Calculations on SrBe2P2 [P-3m1] with PET-OMat-S (machine-learned potential) yield a formation energy of -0.69 eV/atom.
With DFT (r2SCAN), we obtain for In5N2PSbAs [Cm, #8] a formation energy of -0.05 eV/atom.
With RPA@r2SCAN, we obtain for the calcium cadmium zinc oxide Ca2CdZnO4 [I-42m, #121] (remark: doubtful: it includes the strain energy of another functional's geometry) a formation energy of -2.19 eV/atom.
Calculations on Ti3Cu intermetallic [Immm, #71] with hybrid DFT (HSE06) (remark: doubtful: it relaxed to a cell whose proportions differ from the given one's by over 8%) yield a formation energy of 0.10 eV/atom.